First-principles data

trigonal intermetallic NiAl₂ (space group P-3m1), (11-20) face, film thickness 5.6 Å by GGA-PBEsol -> mean distance to the nearest neighbour 2.362 Å, distance between the film's outermost nuclei 4.320 Å, shortest distance between two atoms 2.317 Å
orthorhombic InAl₄Sb₅ (indium aluminum antimonide) (space group Imm2), (100) face, film thickness 4.5 Å by GGA-PBE -> mean distance to the nearest neighbour 2.666 Å, distance between the film's outermost nuclei 3.031 Å, shortest distance between two atoms 2.643 Å
tetragonal SnCuO₂ (tin copper oxide) (space group P4mm), sheet, 3 monolayers by PBE+D3(BJ) -> mean distance to the nearest neighbour 2.026 Å, height between the outermost atoms 10.20 Å
tetragonal V₂N (vanadium nitride) (space group I4₁/amd), (110) face, film thickness 4.2 Å by GGA-PBEsol -> mean distance to the nearest neighbour 1.883 Å, distance between the film's outermost nuclei 2.860 Å, shortest distance between two atoms 1.838 Å
wurtzite InP (space group P63mc), (11-20) surface, 4.2 Å film by GGA-PBE -> mean distance to the nearest neighbour 2.506 Å, distance between the film's outermost nuclei 2.532 Å, shortest distance between two atoms 2.506 Å
alpha-Al2O3 (space group R-3c), (10-11) surface, 6.0 Å film by GGA-PBE -> mean distance to the nearest neighbour 1.823 Å, distance between the film's outermost nuclei 4.178 Å, shortest distance between two atoms 1.804 Å
tetragonal CoSi₂ (cobalt silicide) (space group P4/mmm), (110) face, film thickness 3.8 Å by GGA-PBEsol -> mean distance to the nearest neighbour 2.283 Å, distance between the film's outermost nuclei 1.988 Å, shortest distance between two atoms 2.283 Å
cubic K₂SiF₆ (space group Fm-3m), (110) face, film thickness 5.7 Å by r²SCAN -> mean distance to the nearest neighbour 1.915 Å, distance between the film's outermost nuclei 4.949 Å, shortest distance between two atoms 1.674 Å
orthorhombic Ti₃MoN₂ (titanium molybdenum nitride) (space group Imm2), (010) face, film thickness 4.2 Å by r²SCAN -> mean distance to the nearest neighbour 2.012 Å, distance between the film's outermost nuclei 2.525 Å, shortest distance between two atoms 1.973 Å
tetragonal Li₂CaSiO₄ (space group I-42m), (100) face, film thickness 7.6 Å by r²SCAN -> mean distance to the nearest neighbour 1.785 Å, distance between the film's outermost nuclei 6.910 Å, shortest distance between two atoms 1.619 Å
trigonal In₃P₂Sb (space group P3m1), (11-20) face, film thickness 8.6 Å by GGA-PBEsol -> mean distance to the nearest neighbour 2.574 Å, distance between the film's outermost nuclei 7.700 Å, shortest distance between two atoms 2.512 Å
rhombohedral intermetallic FeCo₆ (space group R-3m), (11-20) face, film thickness 4.9 Å by GGA-PBEsol -> mean distance to the nearest neighbour 2.357 Å, distance between the film's outermost nuclei 3.794 Å, shortest distance between two atoms 2.344 Å
tetragonal intermetallic CaMnBi₂ (space group P4/nmm), (100) face, film thickness 4.6 Å by GGA-PBE (remark: not the ground state) -> mean distance to the nearest neighbour 2.937 Å, distance between the film's outermost nuclei 4.053 Å, shortest distance between two atoms 2.735 Å
tetragonal Pb₂SSe (space group P4/mmm), (110) face, film thickness 9.0 Å by GGA-PBEsol -> mean distance to the nearest neighbour 2.911 Å, distance between the film's outermost nuclei 5.999 Å, shortest distance between two atoms 2.826 Å
Ta2NbC3 (space group P-3m1), (10-10) surface, 8.2 Å film by GGA-PBE -> mean distance to the nearest neighbour 2.090 Å, distance between the film's outermost nuclei 7.012 Å, shortest distance between two atoms 2.006 Å
monoclinic ScAlN₂ (scandium aluminum nitride) (space group Cm), (010) face, film thickness 5.1 Å by r²SCAN -> mean distance to the nearest neighbour 1.884 Å, distance between the film's outermost nuclei 3.538 Å, shortest distance between two atoms 1.804 Å
cubic Mg₂Ge, (311) face, film thickness 5.8 Å by r²SCAN -> mean distance to the nearest neighbour 2.560 Å, distance between the film's outermost nuclei 4.912 Å, shortest distance between two atoms 2.498 Å
monoclinic SiS₂ (space group P2₁/c), sheet, 2 monolayers by PBE+D3(BJ) -> mean distance to the nearest neighbour 2.139 Å, height between the outermost atoms 9.196 Å, mean spacing of the layers 6.048 Å
Ni2P (space group P-62m), (10-10) surface, 20.1 Å film by GGA-PBEsol -> mean distance to the nearest neighbour 2.218 Å, distance between the film's outermost nuclei 18.64 Å, shortest distance between two atoms 2.142 Å
tetragonal intermetallic AuInSn (space group I4mm), (110) face, film thickness 11.6 Å by GGA-PBE -> mean distance to the nearest neighbour 2.829 Å, distance between the film's outermost nuclei 10.59 Å, shortest distance between two atoms 2.757 Å
ilmenite TiFeO₃ (space group R-3), (0001) face, film thickness 9.2 Å by r²SCAN -> mean distance to the nearest neighbour 1.908 Å, distance between the film's outermost nuclei 7.505 Å, shortest distance between two atoms 1.873 Å
delta′-NbN, (10-10) face, film thickness 5.1 Å by GGA-PBEsol -> mean distance to the nearest neighbour 2.116 Å, distance between the film's outermost nuclei 3.785 Å, shortest distance between two atoms 2.101 Å
GaAlN2, (100) film, about 10 Å thick ({11-20} on the underlying hexagonal axes), with Sc for the outermost Al by GGA-PBE -> mean distance to the nearest neighbour 1.911 Å, height between the outermost atoms 8.321 Å, distance from a replaced site to the nearest atom of the rest of the film 2.030 Å
orthorhombic TaWS₄ (tantalum tungsten sulfide) (space group Pmma), sheet, 2 monolayers by PBE+D3(BJ) -> mean distance to the nearest neighbour 2.424 Å, height between the outermost atoms 9.162 Å, mean spacing of the layers 6.013 Å